With r2SCAN, we obtain for MgSn (P-6m2) a ρλ product along [001] of 9.522 10⁻¹⁶ Ω m².

With MACE-MPA-0 (machine-learned potential), we obtain for AlRuBa₂O₆ (Fm-3m, No. 225) (remark: not the ground state) a volume per atom of 12.7 A^3/atom.

Calculations on KScTe2 (R-3m) with r2SCAN yield a lattice parameter a of 4.304 Å, a lattice parameter c of 24.38 Å, a volumetric mass density of 4.321 g cm⁻³, a mean nearest-neighbour distance of 3.095 Å and an average distance between Te and its 3 nearest neighbours of 2.965 Å.

With SevenNet-0+D3(BJ) (machine-learned potential), we obtain for BiAu₂LiCl₆ (R-3, No. 148) a volume per atom of 23.6 A^3/atom.